Simulation summary

ZrHfH2 in Pmm2 (on the lattice of ZrTiH2) was studied in PBE, where its average DOS within approximately ±0.4 eV of the Fermi level equals 0.474 states/eV per atom.